First-principles data

A C atom (in a molecule with no bond to the surface; bonded to 2 H, N and C; one of 8 alike) of intact adsorbed Hf(NEt2)4 on β-Si3N4(0001) with 6.0 NH2 and 6.0 NH per nm² (coverage 0.67 per nm²) was studied in r²SCAN on r²SCAN+rVV10 geometries, where its Q_Bader of C (ground state) equals 0.43 e, its Bader charge on core-ionised C, counting the hole's positive charge equals -0.74 e, its core-hole-induced increase in the adsorbate's Bader electron count (overestimates CT) equals 0.05 and its range (max − min) of C 1s shifts over like atoms in the initial-state approximation equals 0.47 eV. Within rev-vdW-DF2, the reaction Ir(Me-amd)(CO)2* → Ir(CO)2* + Me-amd* on Ir(111) precovered with 5.6 NH per nm² (1.61 nm² cell, Me-amd: N,N'-dimethylacetamidinate) (remark: this method missed its lab check on clean surfaces' barriers; the layer has a lower arrangement that the search missed; the layer rearranges into a higher form than its reference, and a lower one may exist; the search may have missed a lower arrangement of the layer) is found to have an activation energy from the adsorbed reactant of 0.40 eV, a transition-state energy relative to the gas-phase reactant of -2.03 eV and a ΔΔE_TS (covered − clean, each vs. gas phase) of 1.05 eV. Within RPBE, an O vacancy close to the interface of a HfO2/SiO2 gate stack on Si0.75Ge0.25(001) biaxially strained to match Si (0.3 Å into the Si0.75Ge0.25 from interface 1, the upper (001) face of Si0.75Ge0.25 against SiO2, total charge 0, reaction: Si-Si + H2S → Si-SH + H-Si) (remark: one path at one site in one model; an end point may not be fully relaxed; the path dips below its end; not checked against measurements) is found to have a final-state energy on the reaction path, measured from the unreacted neutral site and isolated H2S of 1.39 eV. Within hybrid DFT (HSE06), nitrogen on the boron site (N_B) in zinc blende BN (charge -1, spin 1/2, about Cs symmetry, nucleus: B with 4 N at 1.51 to 1.59 Å, 1.51 Å from the atom with the most spin) (remark: in a test radical the isotropic part was over 25% off the all-electron value) is found to have a ¹¹B Fermi contact term A_iso of -5.75 MHz and an axial part b of the boron-11 hyperfine tensor (where A∥ = a + 2b) of 2.23 MHz. a Si dangling bond (backed by two Si and one O) near the interface of HfO2 on Si(001) (0.6 Å into the Si from interface 2, the lower (001) face of Si against HfO2, total charge 0, reaction: Si-H + H2O → Si-OH + H2) was studied in HISS (remark: one path at one site in one model; not checked against measurements), where its reaction energy equals -0.78 eV. an O vacancy near the interface of amorphous La2O3 on amorphous SiO2 (1.8 Å into the amorphous La2O3 from interface 1, at a site bonded to 4 La, Fermi level at the VBM of amorphous La2O3, against O2 molecules) was studied in HISS (remark: one site in one model; the defect moves or rebonds away from this site; not converged with the cell's size; a lower structure may be missing; not checked against measurements), where its E^f (q = +2) equals -3.09 eV. Within r²SCAN on HSE06 geometries, a defect pair of a substitutional fluorine impurity at the oxygen site and a substitutional aluminum impurity at the zirconium site (F_O–Al_Zr) in ordered Hf0.5Zr0.5O2 (Pc, #7) (polar orthorhombic phase, Hf and Zr in alternate (001) planes, charge +1, spin 1/2, on the O site with 2 Hf and 1 Zr at a mean 2.11 Å, about C1 symmetry, nucleus: Zr with 7 O at 2.08 to 2.26 Å, 3.6 Å from the atom with the most spin) (remark: a lower, rearranged state exists; the isotropic part is numerically unsure by about 3 MHz; the isotropic part lacks core polarization; in a test radical the isotropic part was over 25% off the all-electron value) is found to have an isotropic component of the ⁹¹Zr hyperfine tensor of 5.76 MHz. Within optB88-vdW//rev-vdW-DF2, Ni(CH2CHCH2)Cp adsorbed on Ni/Si-terminated NiSi(111) precovered with 2.6 Si per nm² (slab area 1.16 × 10⁻¹⁴ cm² per cell) (remark: the same calculation in rev-vdW-DF2 missed its lab check on clean surfaces; it binds differently on the clean surface) is found to have a change in adsorption energy relative to the clean surface (positive = weaker binding) of 0.08 eV. Within r²SCAN+rVV10 on rev-vdW-DF2 geometries, an ordered monolayer of the sulfonic acid C4H10O3S (R-SO3H → RSO3* + H*, R = butyl, H* on a surface anion) on bare tetragonal SrTiO3(001), SrO-ended (packing density 4.95 molecules/nm², 3 per supercell) (remark: this kind of calculation missed its lab check; such changes were mostly too negative) is found to have a WF shift vs. uncoated substrate (flat-band vacuum-level step) of 2.15 eV. In substituting for Rh at the (111) coherent twin boundary in Rh (Fm-3m, #225) was studied in PBEsol on r²SCAN geometries (remark: not checked against measurements), where its segregation energy E_seg on the site near the fault with the lowest r2SCAN energy, which this method does not place lowest, negative when bound equals -0.044 eV. the aqueous cleavage of the Si-Si bond of SiH2(NH2)-SiH3 (a cluster model of silicon-rich nitride) by OH⁻ (3 further explicit waters, etchant at 1 mol/L, associative path) was studied in r²SCAN-D4/SMD//B3LYP-D4 (remark: this method missed its lab check; the change with temperature is unreliable), where its lg(k/s⁻¹) per bond from Eyring theory at 80 °C and c(etchant) = 1 mol/L equals 6.5. The reaction Co(C5H5)(CO)* → Co(C5H5)* + CO* (further dissociation; following CoCp(CO)2 → Co(C5H5)(CO)* + CO*; the grafted Co is bonded to three Pt of the surface) on bare Pt(111) (1.07 nm² cell) was studied in transition-state theory on RPBE//r²SCAN+rVV10 (remark: not checked against measurements; its electronic state is in doubt), where its log₁₀ of the first-order rate constant for crossing the barrier from the start of the path, in s⁻¹, at 100 °C equals 8.6, its log₁₀ of the first-order rate constant for crossing the barrier from the start of the path, in s⁻¹, at 200 °C equals 9.6, its log₁₀ of the first-order rate constant for crossing the barrier from the start of the path, in s⁻¹, at 300 °C equals 10.2 and its log₁₀ of the first-order rate constant for crossing the barrier from the start of the path, in s⁻¹, at 400 °C equals 10.6.